Calculated properties

BaAs<sub>2</sub> [P2<sub>1</sub>/m] / r2SCAN+rVV10 (remark: another defect is cheaper) / lowest formation energy of an A<sub>B</sub> + B<sub>A</sub> antisite defect pair 2.06 eV